Calculations on TiBr₄ adsorbate on the clean (0001) surface of ruthenium (0.99 intact molecules per nm²) with rev-vdW-DF2 (remark: partly dissociated, with a bond stretched by over 18%) yield a shortest bond length between an Ti atom of the adsorbate and an Ru atom of the surface of 2.39 Å.
With vdW-DF2, we obtain for TiF₄ on unpassivated RuAl(110) (1.00 intact molecules per nm²) a shortest bond length between an Ti atom of the adsorbate and an Ru atom of the surface of 2.42 Å.